## ZnAu3Sr6 (P21/m, monoclinic)
r2SCAN meta-GGA results
mean Sr Bader volume: 27.0 Å³
mean Au Bader volume: 49.9 Å³
mean Zn Bader volume: 44.1 Å³

## InCuPt (P4/nmm, tetragonal)
r2SCAN meta-GGA results
V_zz at the In nucleus: 2.19 ×10²¹ V/m²
indium electric field gradient (EFG) asymmetry parameter: 0.00
absolute value of eQV_zz/h at the indium nucleus: 40.9 MHz
highest NQR transition frequency for In: 6.82 MHz

## HfZrCSe (P63mc)
r2SCAN meta-GGA results
average Hf Bader charge: 1.84 e
average Zr Bader charge: 1.73 e
average C Bader charge: -2.26 e
average Se Bader charge: -1.31 e

## RbNCl (P21/c, monoclinic)
r2SCAN+rVV10 results
conduction-band effective mass along b: 8.8 mₑ
m_e* along c: 10 mₑ

## C10H16N2O4 (P21)
r2SCAN+rVV10 results
shortest H–O bond length: 0.98 Å
shortest H–N bond length: 1.04 Å
shortest C–H bond length: 1.08 Å
shortest O–N bond length: 1.25 Å
first-neighbor distance r(C–C): 1.39 Å

## Ta3SiN (Cmcm, orthorhombic)
r2SCAN meta-GGA results
shortest Ta–N bond length: 2.11 Å
shortest Ta–Si bond length: 2.56 Å

## PuOs3B2 (P6/mmm)
r2SCAN meta-GGA results
V_zz at the B nucleus: 0.02 ×10²¹ V/m²

## Sc4RuAl (F-43m)
r2SCAN meta-GGA results
unscreened Drude plasma frequency ħω_p: 1.10 eV
lowest plasmon frequency: 13.04 eV
percentage of solar radiation absorbed by an opaque slab: 41 %
visible light transmittance of a 10 nm film: 20 %
avg. Im ε_inter for λ from 800 to 2500 nm: 47

## Pt2AuGa4 (C2/m)
r2SCAN meta-GGA results
E_form: -0.5 eV per atom

## Hf2CeN4 (Cmcm, orthorhombic)
r2SCAN meta-GGA results
reflectance at 450 nm: 30 %
reflectance at 550 nm: 41 %
reflectance at 633 nm: 42 %
reflectance at 650 nm: 42 %

## RbCs2Sb2Br9 (P-3m1, trigonal)
r2SCAN+rVV10 results
shear elastic modulus: 8.3 GPa
Young's modulus E: 21.2 GPa
Poisson coefficient: 0.28
mass density: 4.29 g/cm3
bulk modulus under hydrostatic loading: 15.8 GPa
universal anisotropy index A^U: 0.06

## C7H4BrF2NO (P212121)
r2SCAN+rVV10 shifted to the HSE06 gap results
long-wavelength index of refraction: 1.77
electronic dielectric constant: 3.12
RI at 589 nm: 1.81
double refraction at long wavelengths: 0.153
birefringence Δn at 589 nm: 0.175
Abbe number: 24

## GaOCl (Pmmn)
r2SCAN+rVV10 results
V/N: 16 Å^3/atom

## Nb2Sr2O5N (P4/mmm, tetragonal)
r2SCAN meta-GGA results
reflectance at 450 nm: 12 %
reflectance at 550 nm: 9 %
reflectance at 633 nm: 5 %
reflectance at 650 nm: 4 %

## CrKCs2F6 (Fm-3m, cubic)
HSE06 hybrid DFT results
largest sphere-integrated Cr moment magnitude: 2.44 μB

## AuTi3H3 (Pm-3n, cubic)
r2SCAN meta-GGA results
remark: metallic, and in good metals electrons carry most of the heat
B/G: 1.83
longitudinal elastic wave velocity (v_l): 5.78 km s⁻¹
transverse speed of sound: 3.25 km s⁻¹
average acoustic velocity: 3.61 km s⁻¹
Debye characteristic temperature: 492 K
minimum lattice thermal conductivity κ_min: 1.4 W/m-K

## Cr2ScBi3O12 (C2/c, monoclinic)
r2SCAN meta-GGA results
elastic modulus c44: 32.9 GPa
elastic modulus c55: 31.1 GPa
elastic modulus c66: 44.1 GPa
elastic modulus c15: -17.1 GPa
elastic modulus c25: -4.7 GPa
elastic modulus c35: -18.8 GPa

## ZnNi4V (C2/m, monoclinic)
r2SCAN meta-GGA results
width of the hyperbolic frequency range: 0.00 eV
avg. Im ε_inter for λ from 800 to 2500 nm: 54

## Al2Ga2Sr (I4/mmm, tetragonal)
r2SCAN meta-GGA results
average Sr Bader charge: 1.36 e
average Ga Bader charge: -1.16 e
average Al Bader charge: 0.47 e

## Ba2YZrO6 (C2/m)
r2SCAN meta-GGA results
volume dependence of the magnetic moment, ∂ln m/∂ln V: 0.50
bulk modulus under hydrostatic loading: 122 GPa

## NaOsCl6 (R-3)
r2SCAN+rVV10 shifted to the HSE06 gap results
long-wavelength index of refraction: 2.21
electronic dielectric constant: 4.87
RI at 589 nm: 2.69
double refraction at long wavelengths: 0.023
birefringence Δn at 589 nm: 0.147
direct-transition absorption onset at α = 1 × 10⁴ cm⁻¹: 2.17 eV

## Zn2Ca2As3 (C2/m, monoclinic)
r2SCAN meta-GGA results
b-axis hole effective mass: 0.16 mₑ
m* of holes at 3° from the normal to (001): 0.63 mₑ
hole effective mass at 3° from the a axis: 3.0 mₑ

## LaScMgGe2 (I-4m2)
r2SCAN meta-GGA results
unscreened Drude plasma frequency ħω_p: 2.71 eV
lowest bare plasma energy over all polarisations: 2.26 eV
lowest plasmon frequency: 13.94 eV
percentage of solar radiation absorbed by an opaque slab: 50 %
visible light transmittance of a 10 nm film: 29 %
width of the hyperbolic frequency range: 0.04 eV

## VZrO4F (C2/m, monoclinic)
r2SCAN shifted to the HSE06 gap results
direct-transition absorption onset at α = 1 × 10⁴ cm⁻¹: 4.48 eV
calculated absorption onset energy minus bandgap: 0.30 eV
direct-transition absorption onset at α = 10 × 10⁴ cm⁻¹: 4.83 eV
linear absorption coefficient (direct transitions, 589 nm): 0.00 per μm
ideal solar cell efficiency for a 0.5 μm thick absorber with direct absorption only: 0.0 %